1. Mg2C3 (space group C2/m): GGA-PBEsol (remark: without LO-TO splitting) highest zone-center phonon 1718 cm-1
2. NiZnGa (space group P42/mmc): DFT-LDA volume 14.1 Å³/atom
3. RbAgTe (space group P63/mmc): GGA-PBEsol lowest optical phonon at the zone centre (negative if imaginary) 35.47 cm⁻¹
4. YAg4Ga (space group F-43m): SCAN+rVV10 formation energy -0.19 eV/atom
5. TiReSi (space group P-62m): BLYP (remark: doubtful: it includes the strain energy of another functional's geometry) formation energy -0.56 eV/atom
6. SrGeNb2O8 (space group C2/m), -2% biaxial strain in the (001) plane: PET-OMAD-S (machine-learned potential) volume 14.6 Å³/atom
7. Al6As5Sb (space group C222): GGA-PBEsol (remark: without LO-TO splitting) highest zone-center phonon 375 cm-1
8. LiCd2GaS4 (space group I-42m), +3% biaxial strain in the (001) plane: r²SCAN lowest optical phonon at the zone centre (negative if imaginary) 66.50 cm⁻¹